| Compound | Symmetry | System | Theory | Result |
|---|---|---|---|---|
| ZrHf₂S₄Se₂ | Cm, #8 | freestanding sheet, thickness of 2 layers | HSE06+D3 | mean nearest-neighbour distance 2.562 Å; height difference Δz between the highest and lowest atoms 9.240 Å; average interlayer distance d 6.193 Å |
| Bi₂Pd₄Sr | P4₂/mnm, #136 | (100)-oriented surface, thickness t = 12.3 Å | r²SCAN | mean nearest-neighbour distance 2.800 Å; slab thickness d between the centres of the outermost atoms 12.26 Å; smallest interatomic separation 2.683 Å |
| FeNb₆As₂ | P-62m, #189 | (10-10)-oriented surface, thickness t = 18.3 Å | r²SCAN | mean nearest-neighbour distance 2.578 Å; slab thickness d between the centres of the outermost atoms 16.51 Å; smallest interatomic separation 2.352 Å |
| Cu₃Ir | P4/nmm, #129 | (100)-oriented surface, thickness t = 4.0 Å | r²SCAN | mean nearest-neighbour distance 2.463 Å; slab thickness d between the centres of the outermost atoms 2.565 Å; smallest interatomic separation 2.442 Å |
| BiAs₃ | R-3m, #166 | (0001)-oriented surface, thickness t = 11.0 Å | GGA-PBEsol | mean nearest-neighbour distance 2.596 Å; slab thickness d between the centres of the outermost atoms 8.785 Å; smallest interatomic separation 2.517 Å |
| Cu₂GeS₂Se | Imm2, #44 | (010)-oriented surface, thickness t = 5.6 Å | r²SCAN | mean nearest-neighbour distance 2.229 Å; slab thickness d between the centres of the outermost atoms 3.899 Å; smallest interatomic separation 2.205 Å |
| NdTeCl | - | thin film exposing the (001) face, thickness ~8 Å, S replacing the outermost Te atoms | GGA-PBEsol | mean nearest-neighbour distance 3.000 Å; height difference Δz between the highest and lowest atoms 5.219 Å; distance from a substituent to the closest unsubstituted atom of the slab 3.200 Å |
| Y2Ni2Ga | Immm | (010) surface, 5.3 Å film | r²SCAN | mean nearest-neighbour distance 2.502 Å; slab thickness d between the centres of the outermost atoms 4.740 Å; smallest interatomic separation 2.199 Å |
| CoGa2 | Cmcm | (010) surface, 12.6 Å film | r²SCAN | mean nearest-neighbour distance 2.432 Å; slab thickness d between the centres of the outermost atoms 11.26 Å; smallest interatomic separation 2.314 Å |
| ZnCd₃S₂Se₂ | Amm2, #38 | (010)-oriented surface, thickness t = 5.3 Å | GGA-PBEsol | mean nearest-neighbour distance 2.447 Å; slab thickness d between the centres of the outermost atoms 4.823 Å; smallest interatomic separation 2.390 Å |
| AgAuSc | - | thin film exposing the (110) face, thickness ~7 Å, Cu replacing the outermost Ag atoms | GGA-PBEsol | mean nearest-neighbour distance 2.744 Å; height difference Δz between the highest and lowest atoms 4.944 Å; distance from a substituent to the closest unsubstituted atom of the slab 2.664 Å |
| InYSe₃ | R3c, #161 | (11-20)-oriented surface, thickness t = 3.5 Å | GGA-PBEsol | mean nearest-neighbour distance 2.631 Å; slab thickness d between the centres of the outermost atoms 2.329 Å; smallest interatomic separation 2.575 Å |